Al5BN3As3 (P3m1), Te substituting for As (site 3 of 3), 1 in 12; optB88-vdW (remark: doubtful: it includes the strain energy of another functional's geometry); ΔE_sub 1.40 eV
W2Ir3Zn (P4/mmm), Ga substituting for Zn, 1 in 4; DFT (PBEsol); ΔE_sub -0.50 eV
Al3InP2Sb2 (Cmm2), Se_Sb, 1 out of 8; r2SCAN meta-GGA; ΔE_sub -0.33 eV
InSn2SbSe5 (P21), Bi_Sn (2-fold site), 1 out of 8; rVV10; ΔE_sub 0.69 eV
MgHfAs2 (R3m), Bi substituting for As (site 1 of 2), 1 in 32; DFT (PBEsol); ΔE_sub 1.61 eV
B8 aluminum arsenide, Ni_Al, 1 out of 18; DFT (PBEsol); ΔE_sub 0.66 eV
monoclinic arsenic tritelluride, Sc_Te (site 1 of 3), 1 out of 18; MS1 (remark: doubtful: it includes the strain energy of another functional's geometry); ΔE_sub -0.75 eV
K3H2F (Immm), Se_F, 1 out of 5; HSE06 hybrid DFT; ΔE_sub 5.14 eV
Ta2W2SSe7 (P3m1), Bi substituting for Se (site 3 of 7), 1 in 21; r2SCAN meta-GGA (remark: doubtful: it includes the strain energy of another functional's geometry); ΔE_sub 2.57 eV
SiGe (P-4m2), Bi substituting for Ge (next to 4 Si), 1 in 32; DFT (PBEsol) (remark: doubtful); ΔE_sub 1.37 eV
Al6Ge5 (R-3c), Pd_Ge (4-fold site), 1 out of 20; r2SCAN meta-GGA; ΔE_sub 0.30 eV
AgLa2Si3 (Fmmm), Lu_La (next to 4 Ag and 8 Si), 1 out of 8; optB88-vdW (remark: doubtful: it includes the strain energy of another functional's geometry); ΔE_sub 0.91 eV